DFT results

Compound  Symmetry  Case  Functional  Remark  Result
RhCl(CO)2* + B* → Rh(CO)2* + BCl* on Rh(211) (10.3 B/nm² precoverage)  -  1.07 nm² cell  RPBE//rev-vdW-DF2  it may split as it lands; the surface itself rearranges  activation energy relative to the separately adsorbed reactants 0.85 eV
SiO2(101) (α-cristobalite, 4.9 single silanols/nm²)  -  band of the bend of OH bonded to Si (mixed with the Si-O stretch of OH bonded to Si; the lower in wavenumber of 2 such; one mode per cell) at the reacting site before the step Hf-O-H* + AlMe3 → Hf-O-AlMe2* + CH4 (earlier: HfCl4 binds at O-H and loses Cl as HCl, then H2O replaces the grafted group's Cl with OH, releasing HCl (three times)), 1.6 nm² cell  PBEsol  not checked against measurements; rough, from few k-points  sum of the two in-plane components of the infrared intensity per cell 84 km/mol
Al3O3N with an amorphous structure  -  reaction Al-N + H2 → Al-H + H-N of one molecule with one Al-N bond, at one 1.97 Å bond picked as typical, with the attacked Al bonded to 3 O and 2 N, and the leaving N to 4 Al at angles of 88°, 98° and 124° to the bond, with the molecule beside it, before it reacts  r2SCAN+rVV10  a learned potential made the glass; other bonds change too  net charge on the attacked Al by Bader partitioning 2.46 e; partial charge (Bader) on the leaving N -2.37 e; Bader charge on the attacking H atom of the molecule -0.11 e; QTAIM charge of the transferred H atom 0.04 e
monoclinic HfO2  P21/c  Ca on Hf's site next to W on Hf's site, charge -1, spin 1/2, about C1 symmetry, nucleus: Hf with 7 O at 2.04 to 2.23 Å, 3.41 Å from the atom with the most spin  HSE06  -  net spin within the atom's Voronoi cell 0.006 electrons; l = 0 projected spin population in the atom's PAW sphere 0.001 electrons; atomic d spin population ρd (PAW sphere) 0.005 electrons